ordered Sn0.5Si0.5O2 (P63) | DFT-PBE | crystal density 2.944 g/cm^3 | average nearest-neighbour interatomic distance 1.681 angstrom | lattice parameter a 5.391 angstrom | c lattice constant 9.447 angstrom | average nearest-neighbor distance at the 4-coordinate Sn site 1.945 angstrom